Crystal; Space group; Theory; Result; measured
antimony selenoiodide; No. 62; r²SCAN0; highest phonon at Γ with LO-TO splitting 240 cm⁻¹; -
cubic lead fluoride; -; revPBE; "highest phonon at Γ with LO-TO splitting 300 cm⁻¹; LO phonon at Γ 300 cm⁻¹"; zone-centre LO phonon = 337 cm⁻¹ (β)